Computed values

ordered Cd₀.₅Hg₀.₅Se [Pmn2₁, no. 31]; PET-MAD-S 1.6 (machine-learned potential); V/N 29 Å³ per atom
ordered MgCl₁.₅Br₀.₅ [P6̄m2, no. 187]; HSE03; calculated VBM–CBM gap 3.9 eV
LiCl [Immm, no. 71], oxygen on the chlorine site, +1.6% biaxial strain in the (110) plane, 1/16 doping; GGA-PBEsol; lattice parameter a 3.479 Å; cell parameter along the b axis 3.636 Å; c-axis lattice parameter 5.142 Å; average distance from the impurity site to the 6 nearest atoms 2.324 Å; change in cell volume per atom -2.019 %
GeSi2N4 [R3m]; DFT-LDA; lattice parameter a 5.551 Å; c-axis lattice parameter 13.67 Å
Pt₃ZnNi₂ [C2/m, no. 12]; MACE-MPA-0 (machine-learned potential); incompressibility 201 GPa
ordered Ba₀.₅Ca₀.₅TiO₃ [P4/mmm, no. 123]; r²SCAN; mixing energy relative to BaTiO₃ and CaTiO₃ in the Pm3̄m structure 11.80 meV atom⁻¹
PdAu [P6̄m2, no. 187], (112̄0) surface plane, film 8.4 angstroms in thickness; GGA-PBEsol; ⟨dNN⟩ 2.689 Å; distance between the top and bottom atomic planes of the slab 6.931 Å; minimum interatomic distance 2.629 Å
CsSbF₆ [R3̄, no. 148], (112̄0) surface plane, film 3.8 angstroms in thickness; GGA-PBE; ionisation energy 9.3 eV